Calculated properties

With r2SCAN, we obtain for CrB-type CaSi (space group Cmcm) an average linear coefficient of thermal expansion (CTE) at 100 K of 7.3 ppm/°C, an average linear coefficient of thermal expansion (CTE) at 200 K of 11.6 ppm/°C, an average linear coefficient of thermal expansion (CTE) at 300 K of 12.9 ppm/°C, an average linear coefficient of thermal expansion (CTE) at 400 K of 13.4 ppm/°C, an average linear coefficient of thermal expansion (CTE) at 500 K of 13.7 ppm/°C and an average linear coefficient of thermal expansion (CTE) at 700 K of 13.9 ppm/°C.
Calculations on pyrochlore La2Sn2O7 with r2SCAN yield an average linear coefficient of thermal expansion (CTE) at 1000 K of 8.5 ppm/°C and an average linear coefficient of thermal expansion (CTE) at 1300 K of 8.6 ppm/°C.